* MgO₂Sr (P4/nmm, #129): GW (G0W0@r2SCAN) calculated smallest direct gap 5.659 eV
* Ba₄Hf₃O₁₂Sn (P4/mmm, #123): AM05 calculated smallest direct gap 3.037 eV
* B1 indium nitride, uniaxial strain ∥ [111]: +1%, transverse dimensions constant: HISS calculated smallest direct gap 2.870 eV, energy relative to the unstrained cell 1.573 meV/atom, uniaxial stress, positive in tension 4.095 GPa; vs expt.: unstrained InN (P63mc): band gap 0.7 eV (300 K, direct)
* PdTl2Cl6 (Fm-3m): hybrid DFT (HSE06) calculated smallest direct gap 2.280 eV, hole mass (harmonic mean over directions) 1.507 m_e, shear modulus (Hill average) 6.62 GPa, Young's modulus (Hill average) 17.13 GPa, elastic constant C11 21.46 GPa, elastic constant C12 10.15 GPa
* AsFrN₂ (Fd-3m, #227): hybrid DFT (HSE06) calculated smallest direct gap 1.174 eV
* H₂Mg₂O₃ (P-3m1, #164), uniaxial strain ∥ [11-20]: -2%: HSE06+D3 calculated smallest direct gap 5.849 eV, energy relative to the unstrained cell 2.395 meV/atom, uniaxial stress, positive in tension -4.305 GPa
* In6PSb5 (C222), at 2 GPa: r2SCAN+SOC (remark: doubtful: the gap is so narrow that the bands may be crossed or inverted) calculated smallest direct gap 0.107 eV
* In₂MgSe₆Zn₂ (P1, #1), +2% biaxial strain parallel to (100), zero out-of-plane strain: hybrid DFT (HSE06) calculated smallest direct gap 1.893 eV, energy relative to the unstrained cell 5.612 meV/atom, mean in-plane stress, positive in tension 1.602 GPa
* ordered Mg₀.₅Cd₀.₅O (R-3m, #166), ε_biax = -1% in the (0001) plane: mBEEF calculated smallest direct gap 2.484 eV
* ordered WS₁.₂₅Se₀.₇₅ (P3m1, #156), external pressure of 0.5 GPa: optB86b-vdW calculated smallest direct gap 0.731 eV
* Au₄H₄S₃Se (Cm, #8): HSE06+D3(BJ) calculated smallest direct gap 2.458 eV
* AuI₂In (C2/m, #12), uniaxial strain ∥ [100]: -1%: TPSS calculated smallest direct gap 1.255 eV